With PBEsol, we obtain for Ag2AuIn intermetallic in Fm-3m a DOS near EF (about ±0.4 eV) of 0.266 states/eV per atom.
Calculations on La3Pt3P2 (lanthanum platinum phosphide) in Cmcm with r²SCAN+SOC yield a DOS near EF (about ±0.4 eV) of 0.441 states/eV per atom.
With r²SCAN+SOC, we obtain for the point defect Pb_Bi in Mg2InBi intermetallic in P4/mmm (1/8 substitution) a DOS near EF (about ±0.4 eV) of 0.353 states/eV per atom.
Calculations on In6AsSb5 in P4mm with HSE06 yield a DOS near EF (about ±0.4 eV) of 0.350 states/eV per atom.
Calculations on the neutral point defect V_Al (site 1 of 3) in Sr2CaAl9 intermetallic in R-3m (simulation box of 48 atoms) with BLYP yield a DOS near EF (about ±0.4 eV) of 0.401 states/eV per atom.
Calculations on Zn substituting for Pt in PtAg3 in Pm-3m (1 in 8) with PBEsol yield a DOS near EF (about ±0.4 eV) of 0.279 states/eV per atom.
Calculations on Co2Ag3Cu2 intermetallic in Cm with SCAN+rVV10 (remark: doubtful: the cells may be in different spin or electronic states, so their differences needn't come from the stated change) yield a DOS near EF (about ±0.4 eV) of 0.442 states/eV per atom, a spin polarization around the Fermi energy of -35.09 % and a largest local spin magnetic moment μ_spin of 1.786 μB.
With r²SCAN+D3(BJ), we obtain for the point defect Sc_Ta in TaNb2MoS8 (tantalum niobium molybdenum sulfide) in P-6m2 (1/4 substitution) a DOS near EF (about ±0.4 eV) of 0.288 states/eV per atom, a spin polarization around the Fermi energy of -36.59 % and a largest local spin magnetic moment μ_spin of 0.578 μB.